Calculated properties

[DFT (r2SCAN)] a-InGaZnO4 obtained at a quenching rate of 270 K ps⁻¹, O atom (bonded to 2 In, 1 Ga and 1 Zn; 3.98 Å from the defect) at interstitial H (charge -1; as H on metal; nearest metals In at 1.8 Å, In at 1.9 Å, In at 2.6 Å, Zn at 3.2 Å and In at 3.6 Å) (remark: not checked against measurements; a learned potential made the glass; usually not the lowest form at this charge; without the cell's charged background, about 0.2 eV higher per unit of positive charge; with the core hole its sign may differ): initial-state ΔBE(O 1s) vs. the O mean in the defect-free film = 0.89 eV, initial-state O 1s core-level binding energy shift relative to the same atom in the defect-free structure = -0.03 eV
[r²SCAN+rVV10] one HCl molecule on free-standing pristine hexagonal bilayer SiO2, in its physisorption well: total magnetization = 0.00 μB